First-principles data

Ge5Si (P3m1, trigonal), 0.5 GPa by Tersoff (force field) -> atomic volume 22.0 Å^3/atom
ZnTiO3 (R-3c, rhombohedral) by optB88-vdW (remark: doubtful) -> electron effective mass 1.10 m₀
NbAu (P4/mmm, tetragonal) by GGA-PBE -> ρ_calc 13.30 g cm⁻³, mean nearest-neighbour distance 2.799 angstrom, cell parameter a 3.595 angstrom, lattice parameter c 2.799 angstrom, average of the 8 shortest interatomic distances from the Au site 2.876 angstrom
In5AlN6 (P3m1, trigonal), -1.5% equibiaxial strain in (0001) by PBEsol+D3 -> ΔE vs. the undeformed cell 4.948 meV/atom, average in-plane stress (tensile positive) -3.829 GPa
LiTa3O8 (Pmmn, orthorhombic) by GGA-PBE -> directionally averaged hole effective mass (harmonic mean) 2.404 m₀
RbPbI2Br (Pmmm, orthorhombic), 6 GPa by GGA-PBEsol -> directionally averaged hole effective mass (harmonic mean) 0.210 m₀
BiRuO3 (R3m) by HSE -> maximum local spin moment 0.626 μ_B
InTe, free-standing 2D crystal by GGA-PBE -> ionization potential (IP) 5.06 eV